Simulation summary

Formula, Functional, Result
Mo(CH2CHCH2)(CO)* on Mo(321), rev-vdW-DF2, "shortest adsorbate-surface Mo-Mo bond length 2.63 Å; d_min(C–Mo), adsorbate C to surface Mo 2.15 Å; d_min(O–Mo), adsorbate O to surface Mo 2.13 Å; longest Mo–C bond in the adsorbed species 2.47 Å; largest C-C bond length inside the adsorbate 1.48 Å; C–O bond length in the adsorbate 1.42 Å"
Mo(N(CH3)2)2N adsorbed on Mo/N-terminated β-Mo2N(001), rev-vdW-DF2, "shortest adsorbate-surface Mo-Mo bond length 2.72 Å; d_min(N–Mo), adsorbate N to surface Mo 2.04 Å; longest Mo–N bond in the adsorbed species 2.13 Å; longest C–N bond in the adsorbed species 1.48 Å"